Simulation summary

When a (010) slab of monoclinic Ba₂CN₂I₂ (C2/m) (11.9-Å-thick slab) is calculated with vdW-DF2 (remark: doubtful: it includes the strain energy of another functional's geometry), the surface formation energy is 0.3 J m⁻².
When the (0001) surface of BaPb3 (R-3m) (14.3 Å film) is calculated with PET-OMAD-S (machine-learned potential), the surface formation energy is 0.3 J m⁻².